{"formula": "the reaction SiHCl3* → SiHCl2* + Cl* on Si-terminated Mo3Si(110) precovered with 3.7 N(CH3)2 per nm²", "case": "1.35 nm² cell", "xc": "RPBE//rev-vdW-DF2", "remark": "the barrier may be too high, as the path starts above the reactants' lowest state; the search may have missed a lower arrangement of the layer; a lower path may have been missed; DFT didn't follow the whole path; the reactant is unbound in this method, so this means little", "reaction barrier measured from the adsorbed reactant [eV]": 2.20}
{"formula": "monoclinic zirconia", "sg": "P2₁/c", "case": "complex of an Y dopant on a Zr site and a N dopant on an O site, charge +4, at a 3-fold site of O, C1 symmetry, local vibrational mode: the highest of 3, mainly a stretch of O-N", "xc": "r²SCAN", "remark": "the structure may be metastable in r2SCAN", "fractional contribution of the defect's nitrogen atom to the kinetic energy of the mode": 0.56, "fractional contribution to the kinetic energy of the mode from one oxygen atom located 1.25 Å from the defect nitrogen": 0.41, "fractional contribution to the kinetic energy of the mode from one oxygen atom located 1.27 Å from the defect nitrogen": 0.03}
{"formula": "clean Al(100) surface after addition of 12.6 F/nm²", "case": "recoil ejection of AlF from the surface, kick along the outward normal to the group AlF as a whole with ligands that it shared with its neighbours, which has 5 Al-F, 2 Al-Al and 1 F-Al bonds to the surface and whose Al lies 1.16 Å below the highest atom, 1.27 nm² cell at 0 K, one trajectory after a recoil of 13.35 eV", "xc": "r2SCAN molecular dynamics", "spin magnetic moment within the atom-centered spheres of the AlF at 7.27 fs into the trajectory [μB]": 0.00, "spin magnetic moment within the atom-centered spheres of the AlF at 15.98 fs into the trajectory [μB]": 0.00, "spin magnetic moment within the atom-centered spheres of the AlF at 24.77 fs into the trajectory [μB]": 0.00, "spin magnetic moment within the atom-centered spheres of the AlF at 36.08 fs into the trajectory [μB]": 0.00, "spin magnetic moment within the atom-centered spheres of the AlF at 47.72 fs into the trajectory [μB]": 0.25, "spin magnetic moment within the atom-centered spheres of the AlF at 59.19 fs into the trajectory [μB]": 0.32}
{"formula": "amorphous mixed oxide of indium, gallium and zinc in the atomic proportions 1:1:4", "case": "nearest metal to an H on metal at an O vacancy holding one H (charge -1; with two electrons trapped on metals)", "xc": "r²SCAN", "remark": "such values missed their lab check; a learned potential made the glass; most sites may ionize in a larger cell; some sites include a lasting rearrangement of the glass; most sites are probably less stable than at charge +1", "absolute ⁶⁷Zn C_Q (mean of 16 sites where that metal is Zn) [MHz]": 22.6, "smallest absolute ⁶⁷Zn quadrupole coupling constant C_Q among 16 sites occupied by Zn [MHz]": 6.7, "largest absolute ⁶⁷Zn quadrupole coupling constant C_Q among 16 sites occupied by Zn [MHz]": 50.2, "1σ scatter of absolute ⁶⁷Zn C_Q values over 16 sites occupied by Zn [MHz]": 10.5, "size of the quadrupole coupling C_Q of ⁶⁷Zn, mean over the 3 sites where it's bonded to 2 O and 1 H [MHz]": 35.9, "size of the quadrupole coupling C_Q of ⁶⁷Zn, mean over the 12 sites where it's bonded to 3 O and 1 H [MHz]": 19.8}
{"formula": "hydroxylated anatase TiO₂(001) at a terminal OH coverage of 4.7 nm⁻²", "case": "surface O atom (bonded to H and 2 Ti; 1.2 Å below the adsorbate-free surface's top heavy atom) beside intact adsorbed SiF4, adsorption density 0.78 nm⁻²", "xc": "r2SCAN on r2SCAN+rVV10 geometries", "remark": "the real surface's full reconstruction is left out", "net Bader charge of the oxygen atom in the ground state [e]": -1.25, "Bader charge of O with the core hole (hole charge included) [e]": -0.82}
{"formula": "Hf₀.₅Zr₀.₅O₂-on-SiO₂ dielectric stack on the (001) surface of silicon", "case": "Hf atom (bonded to 1 H at 1.86 Å and 6 O at 2.00 to 2.52 Å; bonded to the added H; 0.9 Å into the amorphous SiO2 from the SiO2/Hf0.5Zr0.5O2 interface nearest the channel's lower face) at interstitial H (charge -1; 1.8 Å into the amorphous SiO2 from the SiO2/Hf0.5Zr0.5O2 interface nearest the channel's lower face) in a stack", "xc": "HSE06 ΔSCF", "remark": "atoms' shifts narrowly missed their lab check; one small model of the interface; without the defect, a final state kept from drawing electrons into an empty level; a final state kept from drawing electrons into an empty level; the frozen core made Hf's shifts 21% too large in test molecules", "Hf 4f core-level shift (CLS) referenced to the same atom in the defect-free cell [eV]": -1.17}
{"formula": "wz-AlN with a cation-site Y concentration of 8.33%", "case": "(0001) film, -3% biaxial strain, one Al₄₄Y₄N₄₈ SQS, lowest-barrier unconstrained switching path found, 48 f.u.", "xc": "HSE06 on r2SCAN+rVV10 geometries", "theoretical band gap Eg (at the transition state) [eV]": 4.73}
{"formula": "β-Si3N4(0001) with 6.0 NH2 and 6.0 NH per nm²", "case": "reaction N-H* + GeH4 → N-GeH3* + H2 (first ligand exchange), 1.50 nm² cell", "xc": "HSE06-D3(BJ)//r2SCAN+rVV10", "lowest unoccupied energy level of the product slab with respect to vacuum, without any gaseous by-product [eV]": -0.81}
{"formula": "nickel disilicide (NiSi₂)", "sg": "Fm-3m", "case": "Ag diffusion via vacancies, substitutional on the Si site, paired with V_Si", "xc": "r²SCAN", "QB(Ag, TS) from Bader charge analysis [e]": -0.15, "Ag magnetic moment at the saddle point [μB]": 0, "V_rel (saddle point) [Å³]": -3.2, "d_min(Ag-Ni) at the TS [Å]": 2.51, "d_min(Ag-Si) at the TS [Å]": 2.63}
{"formula": "monoclinic hafnium oxide", "case": "complex of an Y dopant on a Hf site and a La dopant on a Hf site, charge -1, spin 1/2, about C1 symmetry, nucleus: Y with 7 O at 2.15 to 2.46 Å, part of the defect, 2.17 Å from the atom with the most spin", "xc": "DD-PBE0 on HSE06 geometries", "remark": "this charge is never the stable one", "spin-up minus spin-down electron count in the atom's Voronoi cell [electrons]": -0.008}
{"formula": "low-cristobalite SiO₂(101) (single-silanol coverage: 4.9 nm⁻²)", "case": "band of the C-C stretch of CH2 bonded to C and N (2 modes per cell) at the reacting site after the step O-H* + SiMe3(NC4H8) → O-SiMe2(NC4H8)* + CH4, lateral cell size 1.6 nm²", "xc": "rev-vdW-DF2", "remark": "such values missed their lab check in r2SCAN+rVV10; the product may have lower forms", "intensity-weighted mean harmonic frequency [cm^-1]": 950}
{"formula": "the reaction CH3NC(CH2)N* → CH2CN* + CH3N* on Al/Cu-terminated η2-CuAl(001) (axes b < c < a)", "xc": "optB88-vdW//rev-vdW-DF2", "remark": "the same calculation in rev-vdW-DF2 missed its lab check; the barrier may be too low, as DFT didn't follow the whole path", "reaction barrier measured from the adsorbed reactant [eV]": 1.46}
{"formula": "gallium arsenide (GaAs)", "case": "interstitial Ir, charge +2, spin 1/2, about Cs symmetry, nucleus: As with 4 Ga at 2.45 to 2.46 Å, 6.16 Å from the atom with the most spin, mean of 2 alike", "xc": "r2SCAN on HSE06 geometries", "eQV_zz/h at the ⁷⁵As nucleus [MHz]": 12.8, "spin-up minus spin-down electron count in the atom's Voronoi cell [electrons]": 0.018}
{"formula": "the reaction Rh(cod)(Cp)* → Rh(Cp)* + cod* on Rh(111) precovered with 1.3 (Cp) per nm²", "case": "1.57 nm² cell, cod: 1,5-cyclooctadiene", "xc": "RPBE//rev-vdW-DF2", "remark": "DFT didn't follow the whole path; the reactant is unbound in this method, so this means little", "reaction barrier measured from the adsorbed reactant [eV]": 2.00}
{"formula": "uncoated beta-Ga₂O₃(010)", "case": "ordered monolayer of the thiol C10H5F17S (R-SH → RS* + H*, R = 1H,1H,2H,2H-perfluorodecyl, H* on a surface anion)", "xc": "BEEF-vdW on rev-vdW-DF2 geometries", "remark": "this kind of calculation missed its lab check", "surface coverage giving the lowest energy per molecule, out of 1.46 and 2.91 [molecules/nm²]": 1.46}
{"formula": "the reaction CH2C(CH2)NH2* → CH2C(CH2)NH* + H* on Al-terminated NiAl(100)", "xc": "harmonic transition-state theory on optB88-vdW//rev-vdW-DF2", "remark": "the same calculation in rev-vdW-DF2 missed its lab check on barriers", "log10(k1/s⁻¹), forward step, T = 200 °C": 5.4, "log10(k1/s⁻¹), forward step, T = 300 °C": 6.7, "log10(k1/s⁻¹), forward step, T = 400 °C": 7.5, "lg(k_rev/s⁻¹) at 300 °C, site-normalised, unit coverages": -4.2}
{"formula": "Al(N(CH₃)₂)(acac)* decomposition to Al(N(CH₃)₂)* + acac* over RuAl(110) (Al/Ru-terminated)", "case": "acac: acetylacetonate", "xc": "r2SCAN+rVV10//rev-vdW-DF2", "remark": "the same calculation in rev-vdW-DF2 missed its lab check; DFT didn't follow the whole path; the slab's lower magnetic state isn't used", "reaction barrier measured from the adsorbed reactant [eV]": 1.13}
{"formula": "single boron atom on a pristine suspended single-layer 1H-MoS₂ membrane", "xc": "r2SCAN+rVV10", "remark": "r2SCAN+rVV10 missed the one such barrier measured; the top may be in a higher spin state; only between two bound sites, not for getting free; the top is a crossing of two spin states, not a saddle", "sheet-crossing barrier Eb referenced to the landing site [eV]": 0.77}
{"formula": "amorphous SiO₂ with one OH group per six Si atoms (Si₃₆O₇₅H₆ model)", "case": "reaction Si-O + CH3OH → Si-OCH3 + H-O of one molecule with one Si-O bond, lowest identified by screening such bonds", "xc": "PBE0-D3(BJ) on r2SCAN+rVV10 geometries", "remark": "barely checked against measurements; the glass is a bond-switching model; probably about 0.2 eV too low, to judge by coupled cluster on molecules", "E(TS) − E(free molecule) − E(empty glass) [eV]": 0.17}
{"formula": "germanium (Ge)", "case": "complex of a substitutional Si dopant and a substitutional N dopant, at the measured lattice, charge -1, Cs symmetry, local vibrational mode: the 3rd highest of 5, mainly a stretch of Ge-Si", "xc": "r²SCAN", "ω_harm [cm^-1]": 374, "harmonic frequency calculated in the 64-atom host supercell with one k-point [cm^-1]": 382, "wavenumber ν̃ in the harmonic approximation (Si-30 replacing Si-28 on the defect's Si site) [cm^-1]": 364}
{"formula": "a single Ni adatom at a close-packed step of Ni(100)", "xc": "r2SCAN+rVV10", "E_step − E_terrace (adatom at the lower step edge) [eV]": -0.385}
{"formula": "SiFCH₃ on Co/Si-terminated CoSi₂(110)", "xc": "rev-vdW-DF2", "net Bader charge of the adsorbate [e]": 0.20, "work function change upon adsorption at one adsorbate per 1.21 nm² [eV]": -0.23, "highest harmonic wavenumber of the adsorbate [cm^-1]": 3037}
{"formula": "wurtzite GaN", "sg": "P63mc", "case": "B on Ga's site next to Mg on Ga's site, charge 0, spin 1/2, about C1 symmetry, nucleus: Ga with 4 N at 1.88 to 1.95 Å, 1.94 Å from the atom with the most spin", "xc": "HSE", "e²qQ/h for ⁶⁹Ga [MHz]": -19.5, "quadrupolar asymmetry parameter ηQ": 0.84, "spin-up minus spin-down electron count in the atom's Voronoi cell [electrons]": -0.005, "Ns↑ − Ns↓ in the atom's PAW sphere [electrons]": -0.005, "spin-up minus spin-down p occupation in the atom's PAW sphere [electrons]": -0.011, "d-projected spin magnetization within the atom's PAW sphere [electrons]": 0.009}
{"formula": "Si dangling bond (Si_2O≡Si•) near the interface of the HfO₂/SiO₂ stack with Si(001) (model 2)", "case": "0.5 Å into the Si from interface 1, the upper (001) face of Si against SiO2, total charge 0, reaction: Si• + HCl → Si-Cl + H", "xc": "r2SCAN+rVV10 + transition-state theory with a kT/h prefactor", "remark": "one path at one site in one model; not checked against measurements", "common logarithm of the forward rate coefficient in s⁻¹, with zero-point correction, at 125 °C": 8.1, "common logarithm of the forward rate coefficient in s⁻¹, with zero-point correction, at 400 °C": 10.3, "decadic logarithm of the ZPVE-corrected rate constant of the reverse reaction in s⁻¹ at 125 °C": 7.4, "decadic logarithm of the ZPVE-corrected rate constant of the reverse reaction in s⁻¹ at 400 °C": 9.9}